Computed values

Y2RuCoSi2 (P-4m2) by r2SCAN -> density of states within about 0.4 eV of the Fermi energy 0.520 states/eV per atom
Ta2Nb2Ru (I4/mmm) by PET-MAD-S 1.6 (machine-learned potential) -> average volume per atom 17 A^3/atom
ZrSn2S4Se2 (C2/m) by r²SCAN+D3(BJ) -> enthalpy of formation -0.9 eV/atom
BaRh3Ge2 (P6/mmm), Y_Ba center, substituted fraction x = 1/6 by HSE06 -> density of states within about 0.4 eV of the Fermi energy 0.266 states/eV per atom
Al2B2P3Sb (R3m), (11-20) face, 3.7 Å slab by HSE06 -> theoretical band gap Eg 1.3 eV
Cs2SrCdAs2 (P-4m2) by PBEsol -> B0 22 GPa
Y2Zn2Al (P4/mbm) by rMS-RPBEl -> density of states within about 0.2 eV of the Fermi energy 0.848 states/eV per atom
BeZn3Te4 (I-42m), (100) face, 14.9 Å slab by HISS -> theoretical min. direct gap 2.040 eV
LaYbSe3 (Cmcm) by SOGGA -> B0 71 GPa
Ir3Zn2Ga (Cmmm), (010) surface, 12.7 Å film by r2SCAN -> density of states within about 0.2 eV of the Fermi energy 0.629 states/eV per atom
SnPb (I-4m2) by PBEsol -> average volume per atom 29 A^3/atom
Ru2RhAl3 (P4/mmm), (110) surface, 4.2 Å film by r²SCAN+D3(BJ) -> density of states within about 0.2 eV of the Fermi energy 0.914 states/eV per atom
HgZn2SeTe2 (Pm), Cd_Zn center (site 4 of 4), dopant: Cd, 12.5% by r²SCANh -> theoretical largest Eg near the Fermi energy 0.998 eV, theoretical HOMO-LUMO gap 0.998 eV
MgCd2S3 (P3m1), Ga_Cd center (site 4 of 4), substituted fraction x = 1/12 by r2SCAN -> lattice parameter a 4.117 Å, cell length c 19.96 Å, average nearest-neighbor distance at the 4-coordinate dopant site 2.344 Å, relative change in volume per atom -0.367 %
Pd6CuAl2 (Fmmm), (001) face, 6.1 Å slab by PBEsol -> density of states within about 0.2 eV of the Fermi energy 0.417 states/eV per atom
TiMnIrZn (F-43m), (110) face, 8.5 Å slab by r2SCAN (remark: doubtful) -> workfunction 4.6 eV
CuHg2BS4 (I-4), Ag substituting for Hg (site 1 of 2), 1 in 8 by HSE06 (remark: doubtful: the k-mesh, or the interpolation on it, may be too coarse) -> theoretical largest Eg near the Fermi energy 1.258 eV
Au3In3Sn (R-3), (0001) face, 11.3 Å slab by r2SCAN -> density of states within about 0.2 eV of the Fermi energy 0.431 states/eV per atom
Ga2Te2BrI (Cm), neutral He interstitial, 36-atom cell by HSE06+D3(BJ) -> theoretical largest Eg near the Fermi energy 1.767 eV, theoretical HOMO-LUMO gap 1.767 eV
Co5Pd3 (P3m1), (11-20) face, 5.2 Å slab by MACE-MPA-0 (machine-learned potential) -> surface energy σ 1.9 J/m^2
CaPtGe (P21/c), (001) face, 7.0 Å slab by HISS -> theoretical band gap Eg 0.0 eV
La5Ru2Zn (Fmmm), Hf_La center (3-fold site), substituted fraction x = 1/20 by PET-MAD-S 1.6 (machine-learned potential) -> substitution energy E_sub 0.4 eV
HfTa4Nb5 (P4/mmm), (101) face, 6.4 Å slab by HISS -> density of states within about 0.2 eV of the Fermi energy 0.916 states/eV per atom
LaIrAs2 (R-3m), (11-20) face, 8.1 Å slab by r²SCAN+SOC -> workfunction 3.8 eV
Bi2STeCl2 (P3m1), Sb_Te center, dopant: Sb, 25% by r²SCAN+D3(BJ) (remark: doubtful: the moment doesn't fit the electron count, so bands are partly filled on this k-mesh) -> total spin moment per cell 0.556 Bohr magnetons, largest local spin magnetic moment μ_spin 0.203 Bohr magnetons
Sr5Si4 (C2/m), (010) face, 9.6 Å slab by HSE06 -> density of states within about 0.2 eV of the Fermi energy 0.413 states/eV per atom
Hf6N2O (P-31m) by PBEsol -> density of states within about 0.4 eV of the Fermi energy 0.647 states/eV per atom
Ti6O (Cmmm) by r2SCAN -> lattice parameter a 4.465 Å, unit cell dimension b 8.180 Å, cell length c 5.752 Å, mass density 4.793 g/cm^3, average nearest-neighbor distance 2.189 Å, minimum atomic pair distance r_min 2.043 Å
Pd2SnPbF12 (R-3m) by SevenNet-l3i5 (machine-learned potential) -> average volume per atom 13 A^3/atom
ZrTiC (C2/m), (110) face, 12.2 Å slab by SOGGA -> workfunction 3.0 eV
marcasite FeS2 (Pnnm), (100) surface, 8.8 Å film by PBEsol -> surface energy σ 2.1 J/m^2
zircon-type LuVO4 (I41/amd), Au_V center, substituted fraction x = 1/8 by HSE06 -> theoretical largest Eg near the Fermi energy 2.527 eV, theoretical HOMO-LUMO gap 2.527 eV [experimental value: undoped LuVO4 (I41/amd): band gap = 3.8 eV (single crystal)]